Simulation summary

Compound & Symmetry & Functional & Drude plasma frequency [eV] & vF,rms [×10⁵ m/s] & ρ0λ product [×10⁻¹⁶ Ω m²] & Smallest intraband plasma frequency [eV] & Largest principal plasma frequency [eV] & Figure of merit ρλ along the optimal transport axis [×10⁻¹⁶ Ω m²] \\
\hline
Y3Ga2Ge3 & I4cm & r²SCAN & 2.86 & 4.08 & 26.2 & 2.49 & 3.49 & 18.4 \\
Ba3Fe2RuO9 & P-3m1 & r2SCAN+U & 0.96 & 1.01 & 56.9 & 0.84 & 1.01 & 52.4 \\
Fe2Co3Pt2 & C2/m & r²SCAN & 5.16 & 5.01 & 11.9 & 4.92 & 5.61 & 10.3 \\
SrIrO3 & C2/c & r²SCAN & 2.91 & 3.46 & 23.8 & 0.76 & 4.80 & 9.93 \\